1. diamond-cubic Ge [Fd-3m], C on Ge's site, neutral: PBEsol (remark: the host's gap nearly or wholly closes in this functional; sensitive to a small gap between the defect's levels) C–Ge stretching force constant for the 4 nearest Ge neighbors 4.7 eV/Å²